Calculated properties

- α-cristobalite SiO2(101) with 4.9 single silanols per nm², C atom (in C2H7O3Si; bonded to 3 H and Si; one of 2 alike) of the adsorbed product of the step O-SiHMe2* + O3 → O-SiMe2(OOOH)* (earlier: SiH2Me2 binds at O-H and loses H as H2), coverage 0.61 per nm²: r²SCAN+rVV10 (remark: the product may have lower forms) bond length C-H 1.09 Å, bond length C-Si 1.84 Å, height above the adsorbate-free surface's top heavy atom 1.4 Å
- a-HfO2 with OH coverage of 6.7 nm⁻², C atom (in C9H21O3Ti; bonded to H, O and 2 C; one of 3 alike) of the adsorbed product of the step O-H* + Ti(OiPr)4 → O-Ti(OiPr)3* + iPrOH, coverage 0.84 per nm²: r²SCAN+rVV10 (remark: one small patch, and a learned potential made the glass; the product may have lower forms) bond length C-H 1.10 Å, bond length C-O 1.41 Å, bond length C-C 1.52 Å, height above the adsorbate-free surface's top heavy atom 0.9 Å